r2SCAN predicts that La2O5Zr in Pnma, orthorhombic has a r2SCAN work of adhesion to Pd(001) of 0.85 J m⁻².

r2SCAN gives barium zinc niobate in P-3m1, trigonal a r2SCAN work of adhesion to Pd(001) of 0.57 J m⁻².

r2SCAN gives InNbO3 in R-3, rhombohedral a r2SCAN work of adhesion to Pd(001) of 1.40 J m⁻², a r2SCAN interface energy with Pd(001) of 0.38 J m⁻² and a wetting ratio Wad/2γ with Pd(001) (r²SCAN) of 0.40.

r2SCAN gives BiLa3O6 in R-3, rhombohedral a r2SCAN work of adhesion to Pd(001) of 0.83 J m⁻², a r2SCAN interface energy with Pd(001) of 1.65 J m⁻² and a wetting ratio Wad/2γ with Pd(001) (r²SCAN) of 0.24.

r2SCAN predicts that ferroelectric lithium niobate in R3c, rhombohedral has a r2SCAN work of adhesion to Pd(001) of 0.66 J m⁻², a r2SCAN interface energy with Pd(001) of 2.27 J m⁻² and a wetting ratio Wad/2γ with Pd(001) (r²SCAN) of 0.19.